Calculated properties

We ran DD-PBE0 on HSE06 geometries on a substitutional molybdenum atom in c-Si (charge 0, spin 1, about Td symmetry, nucleus: Si with 3 Si at 2.35 Å and 1 Mo at 2.45 Å, 2.45 Å from the atom with the most spin, mean of 4 alike) (remark: the isotropic part lacks core polarization) and found that its isotropic ²⁹Si hyperfine coupling a is 30.2 MHz and its axial ²⁹Si hyperfine coupling b (A∥ = a + 2b) is 1.35 MHz.